DFT results

Eu3(BO3)(PO4) in R3m
functional: r2SCAN+U, with Eu²⁺ and U = 5 eV
lowest empty 4f level in r2SCAN+U: 12.1 eV
r2SCAN+U energy of the highest occupied 4f state: 1.9 eV

CClEuO2 in C2/m
functional: r2SCAN+U, with Eu²⁺ and U = 5 eV
lowest empty 4f level in r2SCAN+U: 12.7 eV
r2SCAN+U energy of the highest occupied 4f state: 2.2 eV

Be3CaEuO5 in P3
functional: r2SCAN+U, with Eu²⁺ and U = 5 eV
lowest empty 4f level in r2SCAN+U: 12.7 eV
r2SCAN+U energy of the highest occupied 4f state: 2.3 eV

Au5Eu in P6/mmm
functional: r2SCAN+U, with Eu²⁺ and U = 5 eV
lowest empty 4f level in r2SCAN+U: 8.3 eV
r2SCAN+U energy of the highest occupied 4f state: -2.2 eV

B2EuF2O3 in P21
functional: r2SCAN+U, with Eu²⁺ and U = 5 eV
lowest empty 4f level in r2SCAN+U: 12.8 eV
r2SCAN+U energy of the highest occupied 4f state: 2.0 eV

Br4CaEu4F6 in P-3m1
functional: r2SCAN+U, with Eu²⁺ and U = 5 eV
lowest empty 4f level in r2SCAN+U: 12.3 eV
r2SCAN+U energy of the highest occupied 4f state: 1.7 eV

As2Eu3O6 in R-3m
functional: r2SCAN+U, with Eu²⁺ and U = 5 eV
lowest empty 4f level in r2SCAN+U: 11.8 eV
r2SCAN+U energy of the highest occupied 4f state: 1.8 eV

rock-salt europium telluride
functional: r2SCAN+U, with Eu²⁺ and U = 5 eV
lowest empty 4f level in r2SCAN+U: 9.2 eV
r2SCAN+U energy of the highest occupied 4f state: -1.1 eV

Cl2Eu2H4Zn in P3
functional: r2SCAN+U, with Eu²⁺ and U = 5 eV
lowest empty 4f level in r2SCAN+U: 11.2 eV
r2SCAN+U energy of the highest occupied 4f state: 0.9 eV

EuSO4 in I-42m
functional: r2SCAN+U, with Eu²⁺ and U = 5 eV
lowest empty 4f level in r2SCAN+U: 13.4 eV
r2SCAN+U energy of the highest occupied 4f state: 2.5 eV

EuSiO2(OH)2 in C2
functional: r2SCAN+U, with Eu²⁺ and U = 5 eV
lowest empty 4f level in r2SCAN+U: 13.0 eV
r2SCAN+U energy of the highest occupied 4f state: 2.5 eV

EuF6LaRb in P-62c
functional: r2SCAN+U, with Eu²⁺ and U = 5 eV
lowest empty 4f level in r2SCAN+U: 14.7 eV
r2SCAN+U energy of the highest occupied 4f state: 3.8 eV

CsEuF3 in Pnma
functional: r2SCAN+U, with Eu²⁺ and U = 5 eV
lowest empty 4f level in r2SCAN+U: 15.2 eV
r2SCAN+U energy of the highest occupied 4f state: 4.7 eV

EuS in Pm-3m
functional: r2SCAN+U, with Eu²⁺ and U = 5 eV
lowest empty 4f level in r2SCAN+U: 9.1 eV
r2SCAN+U energy of the highest occupied 4f state: -1.1 eV

B2EuH4O2 in P1
functional: r2SCAN+U, with Eu²⁺ and U = 5 eV
lowest empty 4f level in r2SCAN+U: 11.8 eV
r2SCAN+U energy of the highest occupied 4f state: 1.3 eV

matlockite-type EuFI
functional: r2SCAN+U, with Eu²⁺ and U = 5 eV
lowest empty 4f level in r2SCAN+U: 11.5 eV
r2SCAN+U energy of the highest occupied 4f state: 0.8 eV

PbCl2-type europium(II) chloride
functional: r2SCAN+U, with Eu²⁺ and U = 5 eV
lowest empty 4f level in r2SCAN+U: 12.1 eV
r2SCAN+U energy of the highest occupied 4f state: 1.7 eV

BrCl6Eu4F in Pmn21
functional: r2SCAN+U, with Eu²⁺ and U = 5 eV
lowest empty 4f level in r2SCAN+U: 11.8 eV
r2SCAN+U energy of the highest occupied 4f state: 1.4 eV

EuFN3 in P4/nmm
functional: r2SCAN+U, with Eu²⁺ and U = 5 eV
lowest empty 4f level in r2SCAN+U: 12.6 eV
r2SCAN+U energy of the highest occupied 4f state: 1.7 eV

SrEu2Cl6 in P-3m1
functional: r2SCAN+U, with Eu²⁺ and U = 5 eV
lowest empty 4f level in r2SCAN+U: 11.9 eV
r2SCAN+U energy of the highest occupied 4f state: 1.7 eV

B2EuF6O in P1
functional: r2SCAN+U, with Eu²⁺ and U = 5 eV
lowest empty 4f level in r2SCAN+U: 13.5 eV
r2SCAN+U energy of the highest occupied 4f state: 2.6 eV

BeEuO4Si in P63
functional: r2SCAN+U, with Eu²⁺ and U = 5 eV
lowest empty 4f level in r2SCAN+U: 12.5 eV
r2SCAN+U energy of the highest occupied 4f state: 2.1 eV

europium(II) fluoride in Pnma
functional: r2SCAN+U, with Eu²⁺ and U = 5 eV
lowest empty 4f level in r2SCAN+U: 15.3 eV
r2SCAN+U energy of the highest occupied 4f state: 4.4 eV

CaEu2H4Br2 in I4/mmm
functional: r2SCAN+U, with Eu²⁺ and U = 5 eV
lowest empty 4f level in r2SCAN+U: 10.9 eV
r2SCAN+U energy of the highest occupied 4f state: 0.6 eV